DFT results

| formula | symmetry | theory | net spin moment [μB per atom] |
|---|---|---|---|
| orthorhombic CaHfS3 (calcium hafnium sulfide) | Cmcm | PBEsol | 0.00 |